La2Ru3Co in R-3m, Ba substituting for La, 1 in 8 | PBEsol | energy of substitution: 1.94 eV
trigonal VInMgCl$_6$ in P312 | r2SCAN+rVV10 (remark: doubtful: the result may have an error that comes from the set-up or the analysis) | largest local magnetic moment (spin contribution): 2.280 Bohr magnetons
Rb2CoF6 in Fm-3m | rSCAN | magnetic moment per atom: 0.56 μ_B/atom
monoclinic Zn$_4$Mg$_3$S$_7$ in Cm, neutral missing S atom (site 7 of 7), 42 atoms per supercell, pure elements as reference | rev-vdW-DF2 (remark: doubtful: it includes the strain energy of another functional's geometry) | defect formation enthalpy ΔH$_f$: 3.84 eV